Calculated properties

α-cristobalite SiO2(101) surface with 4.9 single silanol groups per nm², C atom (in C10H10O3Sc; bonded to H, 2 C and Sc; C-C 1.41 to 1.42 Å, C-Sc 2.45 Å; one of 5 alike) of the adsorbed product of the step O-Sc(C5H5)2* + O3 → O-Sc(C5H5)(C5H5O3)* (earlier: ScCp3 binds at O-H and loses Cp as CpH), areal coverage of 0.61 per square nanometer by r2SCAN on r2SCAN+rVV10 geometries (remark: the product may have lower forms) → ground-state Bader charge of C -0.18 e, final-state Bader charge of C, including the core-hole charge -1.29 e, Bader electrons gained by the adsorbate upon core-hole creation (overestimates the charge transfer) 0.10, difference between the highest and lowest initial-state C 1s shifts of like atoms 0.10 eV
gas-phase oxidative addition Ru(Me-amd)2(CO) + SiH2Cl2 → Ru(Me-amd)2(SiH2Cl)Cl(CO), Me-amd: N,N'-dimethylacetamidinate by transition-state theory with Eckart tunneling on PBE0-D3(BJ)//ωB97X-D3(BJ) (remark: the same calculation in ωB97M-V missed its lab check on rates; overstated, as the saddle lies below the reactants; may be far slower at low pressure; the pair may be trapped as a complex) → log₁₀[k∞(100 °C)/(cm³ molec⁻¹ s⁻¹)] -15.6, log₁₀[k∞(200 °C)/(cm³ molec⁻¹ s⁻¹)] -15.7, log₁₀[k∞(300 °C)/(cm³ molec⁻¹ s⁻¹)] -15.8, log₁₀[k∞(400 °C)/(cm³ molec⁻¹ s⁻¹)] -15.8
acid–base equilibrium [Co(C2H4NO2)(H2O)4]²⁺ ⇌ H⁺ + [Co(C2H4NO2)(OH)(H2O)3]⁺ in aqueous medium, ligand, in any protonation state: glycinate by LC-ωPBE-D3(BJ)/SMD//B3LYP-D4 with no outer waters and a literature proton hydration energy (remark: the same calculation in ωB97M-V/SMD missed its lab check; the method's mean absolute error on like measurements is 4.1 log units) → pKa (25 °C) 1.2
amorphous In-Ga-Zn oxide (In:Ga:Zn = 1:3:2), O atom (bonded to 2 In and 1 Ga; 2.73 Å from the defect) at an O vacancy (charge 0; the missing O was bonded to 2 In and 1 Ga; nearest metals In at 1.3 Å, In at 1.8 Å, Ga at 2.9 Å, Zn at 3.3 Å and Zn at 3.5 Å) by r2SCAN (remark: such values missed their lab check; a learned potential made the glass) → C_Q(¹⁷O) 2.78 MHz, asymmetry ηQ of the quadrupole coupling tensor 0.82
cubic In2O3, substitutional N on the O site by DD-RSH-CAM (remark: an unsure finite-size correction; the host's gap may be too wide; this method missed its lab check) → (5+/3+) CTL above the VBM 1.54 eV, (5+/3+) CTL below the CBM 2.13 eV
monoclinic HfO2 (P21/c), S on O's site next to Ta on Hf's site, charge +1, on the O site with 3 Hf at 2.04 to 2.14 Å by r2SCAN (remark: such values missed their lab check, which had only other elements; the frozen core may make Hf's shifts 10 to 20% too large) → initial-state contribution to the Hf 4f XPS binding-energy shift from the pristine crystal, averaged over 2 atoms 3.0 Å from the defect centre 0.29 eV, initial-state Hf 4f BE shift vs. pristine bulk (one atom, 3.3 Å from defect center) 0.36 eV, initial-state Hf 4f BE shift vs. pristine bulk (one atom, 3.4 Å from defect center) 0.12 eV, initial-state Hf 4f BE shift vs. pristine bulk (one atom, 4.3 Å from defect center) 0.34 eV
monoclinic ZrO2 (P21/c), interstitial F atom neighboring substitutional N on the O site, q = -1, S = 1/2, 3-fold coordinated O site with a mean Zr–O distance of 2.09 Å, approximate C1 symmetry by DD-PBE0 on HSE06 geometries (remark: this charge is never the stable one) → total spin population on the F atoms 0.08 electrons, total spin population on the N atoms 0.79 electrons, total spin population on the O atoms 0.12 electrons, total spin population on the Zr atoms 0.01 electrons
indium gallium oxide (amorphous, 1 In per 1 Ga), In atom (neighbours O at 2.14, 2.14, 2.15, 2.15 and 2.19 Å; nearest metal Ga at 3.02 Å; 7.16 Å from the defect) at an O vacancy holding one H (charge 0; as H on metal; the missing O was bonded to 1 In and 2 Ga; nearest metals Ga at 1.8 Å, In at 2.1 Å, Ga at 2.8 Å, In at 3.5 Å and Ga at 3.7 Å) by r2SCAN (remark: a learned potential made the glass; it may ionize in a larger cell; this form is never the stable one in HSE06) → local s spin magnetization inside the PAW sphere 0.003 electrons, p component of the local spin magnetization in the PAW sphere 0.001 electrons, d component of the site-projected spin magnetisation (PAW sphere) 0.000 electrons
Si3H8* + Cl* → SiH3SiH2SiH2* + HCl* step on Si-terminated MoSi2(112) (tetragonal phase) at 8.1 nm⁻² Cl precoverage, slab area 1.24 × 10⁻¹⁴ cm² per cell by harmonic transition-state theory on rev-vdW-DF2 (remark: this method missed its lab check on clean surfaces' barriers; the surface itself rearranges; the layer has a lower arrangement that the search missed; the barrier may be too high, as the path starts above the reactants' lowest state; the layer rearranges into a higher form than its reference, and a lower one may exist; may include a further rebuilding of the surface) → lg(kf/s⁻¹) at 200 °C, site-normalised, unit coverages -8.0, lg(kf/s⁻¹) at 300 °C, site-normalised, unit coverages -4.4, lg(kf/s⁻¹) at 400 °C, site-normalised, unit coverages -1.9
wurtzite ZnO doped with 8.33% Cd on the cation sites, Zn44Cd4O48 SQS (one configuration), (0001) film strained biaxially by 0%, homogeneous +P to -P or reverse switching through the layered hexagonal structure by PBEsol (remark: not checked against measurements) → switching barrier Eb 241.4 meV per formula unit, total energy change on polarization reversal with the dopant configuration frozen 0.0 meV per formula unit, spontaneous polarisation along c, taken as half the switched charge 83.6 μC/cm2
antiparallel bilayer of H-WTe2 on SnS2 with its upper layer shifted 1/6 of the cell's long diagonal from AbC CbC stacking, sites lettered from the bottom, anions in capitals, strained to a common lattice, AbC AcA is at 1/3 by r2SCAN+rVV10 (remark: not checked against measurements; rough, as the gap is nearly or fully closed) → energy relative to AbC AcA stacking 56.26 meV per unit cell, interlayer spacing d (between the facing atomic planes) 3.686 angstrom, change in electrostatic potential from the bottom vacuum to the top vacuum 173.1 mV
bare Pd(111), ordered monolayer of the amine C8H19N (R-NH2 → RNH2*, R = octyl), 5.09 molecules per nm², 1 per cell by rev-vdW-DF2 (remark: this kind of calculation missed its lab check; r2SCAN+rVV10's magnetism here may be an artefact; such changes were mostly too negative) → work function shift ΔΦ on coating -3.24 eV
a-In–Ga–Zn–O with cation ratio In:Ga:Zn = 2:1:1, Ga atom (bonded to 4 O; 2.84 Å from the defect) at interstitial H (charge -1; as H on metal; nearest metals Ga at 1.6 Å, In at 2.6 Å, Ga at 2.7 Å, Zn at 2.7 Å and Ga at 2.8 Å) by r2SCAN (remark: such values missed their lab check; a learned potential made the glass; usually not the lowest form at this charge) → nuclear quadrupole coupling constant C_Q of ⁷¹Ga -18.8 MHz, asymmetry ηQ of the quadrupole coupling tensor 0.52
orthorhombic MoN (Pnma), substitutional Cr on the Mo site by PBEsol on r2SCAN geometries (remark: not checked against measurements; the perfect host can distort, which makes this less sure) → heat of solution of chromium (references: bulk Cr and bulk Mo) 0.15 eV
Si, interstitial Cr atom neighboring a substitutional Sn atom, charge +1, spin 5/2, about C2v symmetry, nucleus: Si with 4 Si at 2.34 to 2.36 Å, 4.54 Å from the atom with the most spin, mean of 4 alike by r2SCAN on HSE06 geometries → Voronoi spin population of the atom 0.009 electrons
3C-SiC (F-43m), Fe on Si's site, 3C polytype, charge 0, spin 2, about C3v symmetry, nucleus: Fe with 4 C at 1.97 to 1.99 Å, part of the defect and with the most spin by HSE06 (remark: transition-metal guests' couplings missed their lab check; may be spin-contaminated; the orbital term is left out, and may be large) → ⁵⁷Fe Fermi contact coupling -9.66 MHz, iron-57 axial hyperfine constant (A∥ − A_iso)/2 -2.44 MHz